* tetragonal AgAuF4 (silver tetrafluoroaurate) (I4/mcm), (1 1 2) surface, top layer F, then 2 F, from the bulk band edges: HSE06 valence band maximum below the vacuum level 8.47 eV
* monoclinic Al2Cu2STe3(1 1 -1) slab (C2), top layer Cu, then Te, from the bulk band edges: HSE06 valence band maximum below the vacuum level 5.73 eV
* monoclinic AlGaTe3(0 1 0) slab (Cc), top layer AlTe2, then Te, from the bulk band edges: HSE06 valence band maximum below the vacuum level 5.31 eV
* orthorhombic CdS2Zn(0 1 0) slab (Pmc2_1), top layer S, then Zn, from the bulk band edges: HSE06 valence band maximum below the vacuum level 6.85 eV
* monoclinic BCuSSe(2 0 -1) slab (Cc), top layer Se, then B, from the bulk band edges: r²SCAN valence band maximum below the vacuum level 4.96 eV
* orthorhombic La2MgO4(1 1 1) slab (Cmce), top layer Mg2O2, then O, from the bulk band edges: HSE06 valence band maximum below the vacuum level 5.97 eV
* triclinic MgS2O7 (magnesium pyrosulfate) (P-1), (0 1 0) surface, top layer a half layer of Mg, then O, from the bulk band edges: r²SCAN valence band maximum below the vacuum level 9.11 eV
* monoclinic Ba3In2P4(1 1 0) slab (C2/c), top layer InP, then Ba, from the bulk band edges: HSE06 valence band maximum below the vacuum level 3.87 eV
* FeRuO4 (P21/c), (11-1) surface, ending in 0.25 O (out of O) over O, from the bulk band edges: HSE06 valence band maximum below the vacuum level 7.79 eV
* triclinic Al2Ca2MgO12Si3(1 0 0) slab (P-1), top layer 2 O, then MgAlO2, from the bulk band edges: r²SCAN valence band maximum below the vacuum level 7.78 eV
* orthorhombic Gd2CuO4 (gadolinium cuprate) (Cmce), (1 1 1) surface, top layer 2 O, then 2 Gd, from the bulk band edges: HSE06 valence band maximum below the vacuum level 6.08 eV
* orthorhombic PtRb2S2(0 1 0) slab (Immm), top layer S, then Rb2Pt, from the bulk band edges: r2SCAN+rVV10 valence band maximum below the vacuum level 4.56 eV